Q: What does DFT (r2SCAN) give for orthorhombic LiLaSrSSe2 (Cmcm, no. 63)?
A: The volume per atom is 26.1 A^3/atom.